DFT results

- AuScS2 (R-3m): WC ΔEf -1.22 eV atom⁻¹
- rhombohedral perovskite KNbO3: DD-r2SCANH calculated minimum direct band gap 5.161 eV
- Nb2TiAlC2 (P63mc): PBEsol bulk modulus B0 192 GPa
- ScAl2N3 (P3m1), P = 8 GPa: PET-MAD-S 1.6+D3(BJ) (machine-learned potential) volume 11.1 A^3/atom
- VW (Fd-3m), +1.5% (111) biaxial strain, out-of-plane dimension fixed: r2SCAN nearest-neighbor distance averaged over all atoms 2.662 Å, d_min(W–first shell) 2.665 Å, longest W–X distance (X = first-shell neighbor) 2.701 Å
- Ni2Sn (P4/nmm): MACE-MPA-0 (machine-learned potential) minimum optical phonon frequency ω_min at the Γ point (imaginary modes negative) 80.06 cm⁻¹
- ordered Rb0.5Li0.5Br (Immm), P = 4.5 GPa: r2SCAN+D3(BJ)-ATM calculated bandgap energy 5.14 eV
- Zr2AgZn (P4/mmm): SOGGA ΔEf -0.17 eV atom⁻¹
- Ga4InSb5 (Imm2): LAK electron effective mass 0.03 mₑ
- HfZrSnTe6 (P3m1): rVV10 minimum optical phonon frequency ω_min at the Γ point (imaginary modes negative) 15.36 cm⁻¹
- ordered AlAs0.2Sb0.8 (R3m): GAM minimum optical phonon frequency ω_min at the Γ point (imaginary modes negative) 39.97 cm⁻¹
- SrNiRuSi2 (F222): LDA calculated bandgap energy 0.00 eV